DFT results

Hf2HgB2Te (P3m1) by LDA -> volumetric mass density 12.44 g cm⁻³, D(EF) 0.50 per eV per atom